First-principles data

PBE run on CN3Ti4 [R-3m, rhombohedral] finished: density of states within about 0.4 eV of the Fermi level = 0.376 states/eV per atom
PBE run on L12 Au3Pt, neutral gold interstitial, 32-atom cell (remark: doubtful) finished: density of states within about 0.4 eV of the Fermi level = 0.389 states/eV per atom